Crystal, Space group, Case, Theory, Remark, Result
Au13Cu2 (110) surface, P-1, 7.9 Å film, SG4, -, work function 4.90 eV
pyrite-type GeN2, Pa-3, "Sn replacing Ge (Sn_Ge), 1 in 8", HSE06, -, calculated widest gap near the Fermi level 3.528 eV; calculated gap between filled and empty levels 3.528 eV
Ba4GaTaO8, Cmmm, "Rb replacing Ba (Rb_Ba) (site 1 of 2), 8.33% Rb", PBEsol, -, net spin moment of the cell 1 μB; largest spin moment on one atom 0.151 μB
Hf7Ti5N16, Pm, -, HSE06, -, calculated band gap 1.64 eV
YSc2In3Te6, C2/m, -, r2SCAN, -, lattice constant a 7.449 Å; lattice constant b 12.89 Å; lattice constant c 8.370 Å; density 5.578 g/cm³; mean distance to the nearest neighbour 3.071 Å; β of the conventional cell 107.2 °
Sc3C2, R-3c, "Hf replacing Sc (Hf_Sc), 1 in 18", HSE06, "doubtful: the cells may differ in a second way, such as a distortion that only some of them made, so their differences needn't come from the stated change", substitution energy -0.36 eV
Li2CaThTe4, P2/m, "neutral Cu interstitial, 32-atom cell", r2SCAN, -, largest shift of a host atom 0.282 Å
Mg2LaAg, F-43m, "neutral Ag-site vacancy (V_Ag), 64-atom cell", r2SCAN, -, density of states within about 0.4 eV of the Fermi level 0.618 states/eV per atom
Y2ZrSb3, I4/mmm, "P replacing Sb (P_Sb) (next to 2 Y and 4 Zr), 1 in 15", r2SCAN, -, substitution energy -1.28 eV
Pt3AuZn4 (110) surface, P4/mmm, 8.1 Å film, r²SCAN+SOC, -, work function 4.81 eV
YRuPdSi2, I-4m2, "neutral H at an interstitial site (H_i), 25-atom cell, from the pure elements", HSE06, doubtful: it includes the strain energy of another functional's geometry, formation energy 0.23 eV
ScCuSnS3 (110) surface, Cmc2_1, 10.8 Å film, HSE06, -, surface energy 0.35 J/m²